## Zr3S5Se, sheet
optB88-vdW results
remark: doubtful
ionization energy: 6.26 eV

## MnBiSbTe<sub>4</sub>, 2D sheet, under an in-plane biaxial strain of +2.4%
HSE06 hybrid DFT results
ionization energy: 5.21 eV

## InSe, 2D sheet
r2SCAN meta-GGA results
ionization energy: 5.66 eV

## YLuCl6, sheet, +1.5% biaxial strain in its plane
r2SCAN meta-GGA results
ionization energy: 8.73 eV

## CdPbO<sub>2</sub>, 2D sheet
HSE03 results
remark: doubtful
ionization energy: 4.55 eV

## Bi2Se3, sheet
rSCAN results
ionization energy: 6.24 eV

## SnGeSSe3, sheet
GGA-PBEsol results
remark: doubtful
ionization energy: 5.94 eV

## SnGeSb<sub>4</sub>Te<sub>8</sub>, 2D sheet
HSE06 hybrid DFT results
ionization energy: 4.83 eV

## GeS, sheet, +1.2% biaxial strain in its plane
revPBE results
ionization energy: 5.13 eV

## InGaSe2, sheet
PBE+D3 results
remark: doubtful
ionization energy: 6.01 eV

## ZrSSe, 2D sheet
HSE03 results
remark: doubtful
ionization energy: 6.20 eV

## SbI<sub>3</sub>, 2D sheet, under an in-plane biaxial strain of +1.6%
GGA-PBEsol results
ionization energy: 6.18 eV

## TiSnS<sub>4</sub>, 2D sheet, under an in-plane biaxial strain of +2.4%
GGA-PBE results
ionization energy: 6.60 eV

## In<sub>2</sub>GaSc<sub>3</sub>S<sub>9</sub>, 2D sheet
GGA-PBEsol results
remark: doubtful
ionization energy: 7.11 eV

## VCrI<sub>6</sub>, 2D sheet
r2SCAN meta-GGA results
ionization energy: 5.83 eV

## BiAsSe<sub>2</sub>Te, 2D sheet, under an in-plane biaxial strain of -2%
HSE03 results
remark: doubtful
ionization energy: 5.96 eV

## PbCdBr<sub>4</sub>, 2D sheet, under an in-plane biaxial strain of +1%
GGA-PBEsol results
ionization energy: 6.73 eV

## W<sub>3</sub>S<sub>4</sub>Se<sub>2</sub>, 2D sheet, +1.5% uniaxial strain along the shortest lattice vector
GGA-PBEsol results
remark: doubtful
ionization energy: 5.29 eV

## MoSe2, sheet, on the lattice of NbSe2
rev-vdW-DF2 results
ionization energy: 5.50 eV

## GaSnSbS4, sheet
HSEsol results
remark: doubtful
ionization energy: 5.41 eV

## NbReS<sub>4</sub>, 2D sheet, under an in-plane biaxial strain of +0.8%
HSE06@PBE results
ionization energy: 5.89 eV

## Zr<sub>3</sub>SnS<sub>8</sub>, 2D sheet
GGA-PBE results
ionization energy: 6.58 eV

## YCl3, sheet, +0.75% biaxial strain in its plane
GGA-PBE results
ionization energy: 8.39 eV

## SnO, 2D sheet, -3% uniaxial strain along the shortest lattice vector
HSE06@PBE results
ionization energy: 6.08 eV

## Sb<sub>2</sub>SeTe<sub>2</sub>, 2D sheet, under an in-plane biaxial strain of +0.5%
GGA-PBE results
remark: doubtful
ionization energy: 5.03 eV

## InS, 2D sheet
PW91+SOC results
ionization energy: 5.78 eV

## AgP<sub>2</sub>BiTe<sub>6</sub>, 2D sheet
GGA-PBE results
remark: doubtful
ionization energy: 5.24 eV

## BiSbTe3, sheet
PBE+D3 results
ionization energy: 5.18 eV

## InSbSe<sub>3</sub>, 2D sheet, cell parameters taken from BiSbSe<sub>3</sub>
HSE06@PBE results
remark: doubtful
ionization energy: 5.66 eV

## PbO, sheet
HSE06 hybrid DFT results
ionization energy: 5.27 eV

## Al<sub>4</sub>TeSe<sub>2</sub>S, 2D sheet, uniaxially strained in-plane by +4%, normal to a shortest lattice vector
r2SCAN meta-GGA results
remark: doubtful
ionization energy: 5.68 eV

## WMoS<sub>2</sub>Te<sub>2</sub>, 2D sheet, under an in-plane biaxial strain of +2.4%
GGA-PBEsol results
ionization energy: 5.21 eV